Task: estimate the r²SCAN result for Ca3Ni8Cd (space group R-3m) (remark: the magnetic order is undecided).
Answer: largest atomic moment 0.53 μB, magnetisation 0.16 T, size of the spin polarisation at Fermi level 55 % and lead of parallel spins over the best other order 2 meV per magnetic atom

Q: What does RPBE give for the (001) surface plane of MgCoSi (space group P4/nmm)?
A: The adsorption energy of H by RPBE is -0.11 eV, the adsorption energy of CH3 by RPBE is 0.79 eV and the adsorption energy of H less that of CH3 by RPBE is -0.89 eV.